Q: What does r2SCAN+rVV10 give for AgAl2AsTe2 (I-4m2)?
A: The energy of formation is -0.43 eV per atom.

Task: estimate the r²SCAN result for WNiB2 (P21/m).
Answer: volume 9.4 Å³ per atom

Task: estimate the PBEsol result for Zn2PtNi (No. 47).
Answer: resistivity at 300 K 3.9 μΩ cm

Q: What does HSE06 give for ZnNaRbTe2 (No. 36)?
A: The calculated band gap is 2.45 eV.

Task: estimate the linear response in PBEsol result for Rh3CaB2 (No. 191).
Answer: electron-phonon coupling λ 0.13

Task: estimate the r²SCAN result for MoCaO3 (No. 74).
Answer: net moment 0.00 μB per atom

Q: What does r²SCAN give for AlLiSiS4 (No. 82)?
A: The density is 2.12 g/cm³, the energy above competing phases is 5 meV/atom and the cohesive energy is 4.26 eV/atom.

Q: What does r²SCAN give for Ga2Ra3N4 (No. 52)?
A: The calculated band gap is 1.40 eV.

Task: estimate the r2SCAN+rVV10 result for AgCdTaS4 (I222).
Answer: density 5.04 g/cm³, energy above competing phases 105 meV/atom and cohesive energy 4.29 eV/atom

Q: What does r²SCAN give for HfZrN2Se (P-3m1)?
A: The density is 8.27 g/cm³, the energy above competing phases is 1 meV/atom and the cohesive energy is 6.72 eV/atom.

Q: What does r²SCAN give for GaYTe (No. 164)?
A: The net moment is 0.00 μB per atom.

Q: What does PBEsol give for CaTaN2 (Fd-3m) (wavelength: 555, thickness: 200)?
A: The redness a* is 19, the yellowness b* is -11, the chroma C* is 22, the share of sunlight that a flat surface absorbs is 50 %, the transmittance of daylight through a film 200 nm thick is 3 % and the width of the hyperbolic range of photon energy is 0.00 eV.